Calculated properties

DFT (r2SCAN) predicts that CaPtSb (Pnma) has an interband ε2 (0.5 eV) of 21, an interband ε2 (0.75 eV) of 26, an interband ε2 (1 eV) of 20, an interband ε2 (1.25 eV) of 16, an interband ε2 (1.5 eV) of 8.7 and an interband ε2 (2 eV) of 8.3.

r2SCAN+rVV10 gives Ag<sub>2</sub>HfBr<sub>6</sub> (R-3) a field gradient Vzz (Ag) of 2.77 ×10²¹ V/m², a field gradient's asymmetry (Ag) of 0.00, a field gradient Vzz (Hf) of 1.70 ×10²¹ V/m², a field gradient's asymmetry (Hf) of 0.00, a quadrupole coupling size (Hf) of 139 MHz and a highest NQR line (Hf) of 29.7 MHz.